First-principles data

When IrCo<sub>3</sub> in #221 is calculated with r²SCAN, the electronic density of states near the Fermi level (within about 0.4 eV) is 0.849 states/eV per atom, the near-E<sub>F</sub> spin polarization is -54.65 % and the maximum spin magnetic moment on a single atom is 2.083 Bohr magnetons. We ran PBEsol on Mn substituting for Ru in ReRuB4 in P-6m2 (1 in 4) and found that its electronic density of states near the Fermi level (within about 0.4 eV) is 0.209 states/eV per atom. When a Cd substitutional on Na (CdNa) in BaNa<sub>2</sub>NBr in #123 (with 25% cadmium) is calculated with TPSS, the electronic density of states near the Fermi level (within about 0.4 eV) is 0.187 states/eV per atom. When an Y substitutional on Hf (YHf) in PtHfSe<sub>3</sub>Te in #156 (1-in-4 replacement) is calculated with PBE+D3(BJ), the electronic density of states near the Fermi level (within about 0.4 eV) is 0.168 states/eV per atom.